Simulation summary

HgZnSTe in P2, substitutional Sb on the Te site (SbTe) (next to 1 Hg and 3 Zn), on 1 of 6 sublattice sites by r2SCAN+D3(BJ)+SOC (remark: doubtful: it includes the strain energy of another functional's geometry) → substitution energy E_sub 1.36 eV
Ti₃Ta₄SiC₄ in P3m1, substitutional Hf on the Ta site (HfTa) (site 1 of 4), on 1 of 16 sublattice sites by r2SCAN → substitution energy E_sub -0.44 eV
ZrSn₃S₆Se₂ in P3m1, substitutional As on the Se site (AsSe) (next to 3 Zr), on 1 of 6 sublattice sites by r2SCAN+rVV10 → substitution energy E_sub 2.48 eV
Ba₇Al₁₀ in R3̄m, substitutional Ge on the Al site (GeAl) (site 2 of 3), on 1 of 20 sublattice sites by PBEsol → substitution energy E_sub -0.70 eV
PbZnSe₂ in P6₃mc, substitutional Bi on the Pb site (BiPb), on 1 of 8 sublattice sites by SevenNet-l3i5 (machine-learned potential) (remark: doubtful: it includes the strain energy of another functional's geometry) → substitution energy E_sub 0.74 eV
chalcopyrite silver indium ditelluride, substitutional Zn on the In site (ZnIn), on 1 of 8 sublattice sites by LDA (remark: doubtful: it includes the strain energy of another functional's geometry) → substitution energy E_sub 0.51 eV
Nb3Ru in Fm-3m, Ti substituting for Nb (next to 8 Nb), 1 in 24 by HSE06 → substitution energy E_sub 0.26 eV
nickel cyanamide (NiCN₂) in Cmcm, substitutional O on the N site (ON), on 1 of 16 sublattice sites by PBEsol (remark: doubtful) → substitution energy E_sub -0.99 eV
Ga₆PAs₅ in P31m, substitutional Sn on the As site (SnAs) (site 2 of 2), on 1 of 15 sublattice sites by PBEsol (remark: doubtful) → substitution energy E_sub 1.48 eV
Ti₂WMoC₃ in P1, substitutional Sc on the Ti site (ScTi) (site 2 of 2), on 1 of 8 sublattice sites by PBEsol → substitution energy E_sub 0.68 eV
Sr₃PdP₄ in Immm, substitutional Ba on the Sr site (BaSr) (8-fold site), on 1 of 12 sublattice sites by SevenNet-0 (machine-learned potential) → substitution energy E_sub 0.08 eV
NbAu₂ in P6/mmm, substitutional Zn on the Nb site (ZnNb), on 1 of 9 sublattice sites by PBEsol (remark: doubtful) → substitution energy E_sub 1.13 eV
β-zirconium monosilicide, substitutional Mn on the Si site (MnSi), on 1 of 12 sublattice sites by r2SCAN+rVV10 → substitution energy E_sub 1.87 eV
TiP2O6F2 in P-3, Ge substituting for P, 1 in 6 by r2SCAN+D3(BJ) → substitution energy E_sub 5.08 eV
cobalt distannide (CoSn₂) in I4/mcm, substitutional Ru on the Co site (RuCo), on 1 of 8 sublattice sites by OFR2 (remark: doubtful: it includes the strain energy of another functional's geometry) → substitution energy E_sub -0.37 eV
VAu₆Cu in Pmmm, substitutional Pt on the Cu site (Pt_Cu), on 1 of 4 sublattice sites by r2SCAN → substitution energy E_sub 0.05 eV
hexagonal magnesium diboride, substitutional Ag on the Mg site (AgMg), on 1 of 24 sublattice sites by r2SCAN+rVV10 (remark: doubtful) → substitution energy E_sub 2.18 eV
L12 Ag₃In, substitutional Nb on the Ag site (NbAg), on 1 of 24 sublattice sites by HSE06 (remark: doubtful) → substitution energy E_sub 1.21 eV
Ti₂Si₂MoC₅ in P3m1, substitutional Mg on the Ti site (MgTi) (site 1 of 2), on 1 of 8 sublattice sites by PBEsol → substitution energy E_sub 2.23 eV
Sr₂Ag₃ZnAl₄ in C222, substitutional Li on the Ag site (LiAg) (4-fold site), on 1 of 9 sublattice sites by r2SCAN+SOC (remark: doubtful: it includes the strain energy of another functional's geometry) → substitution energy E_sub 0.36 eV
In3Ga2AlSb6 in Pm, As substituting for Sb (next to 1 Ga and 3 In), 1 in 12 by LDA (remark: doubtful: it includes the strain energy of another functional's geometry) → substitution energy E_sub -0.21 eV
ikunolite (Bi4S3) in R-3m, Se substituting for S (6-fold site), 1 in 12 by vdW-DF2 (remark: doubtful: it includes the strain energy of another functional's geometry) → substitution energy E_sub 0.37 eV
Ca₂Pd₆As₃ in P31m, substitutional Sc on the Ca site (ScCa), on 1 of 6 sublattice sites by r2SCAN+SOC (remark: doubtful: it includes the strain energy of another functional's geometry) → substitution energy E_sub 0.45 eV
LaPt₄Zn in Cmmm, substitutional Mg on the Zn site (MgZn), on 1 of 6 sublattice sites by PBEsol → substitution energy E_sub -0.24 eV
Ta₂NbVN₄ in P6̄m2, substitutional O on the N site (O_N) (next to 3 Ta and 3 V), on 1 of 16 sublattice sites by PBEsol → substitution energy E_sub -0.93 eV
rhombohedral barium metatitanate, substitutional Rb on the Ba site (RbBa), on 1 of 9 sublattice sites by MACE-MPA-0+D3(BJ) (machine-learned potential) → substitution energy E_sub 3.97 eV
RbMnO₂ in P1̄, substitutional N on the O site (NO) (site 4 of 6), on 1 of 12 sublattice sites by r2SCAN (remark: not the ground state) → substitution energy E_sub 3.47 eV
hafnium triselenide (HfSe₃) in P2₁/m, substitutional Ag on the Se site (AgSe) (site 2 of 3), on 1 of 24 sublattice sites by rev-vdW-DF2 (remark: doubtful: it includes the strain energy of another functional's geometry) → substitution energy E_sub 0.43 eV
Cd₂Zn₂SeTe₃ in P3m1, substitutional I on the Te site (ITe) (site 2 of 3), on 1 of 12 sublattice sites by LDA (remark: doubtful: it includes the strain energy of another functional's geometry) → substitution energy E_sub 0.30 eV
Nb₃MnS₆ in P6₃22, substitutional Cd on the Mn site (CdMn), on 1 of 4 sublattice sites by OFR2 (remark: doubtful: it includes the strain energy of another functional's geometry) → substitution energy E_sub 0.67 eV
IrCo₇Si₈ in R3, substitutional Mn on the Co site (MnCo) (site 3 of 3), on 1 of 14 sublattice sites by PET-OMat-S (machine-learned potential) → substitution energy E_sub 0.33 eV
red lead (Pb₃O₄), substitutional Tl on the Pb site (TlPb) (3-fold site), on 1 of 12 sublattice sites by PBEsol → substitution energy E_sub 1.76 eV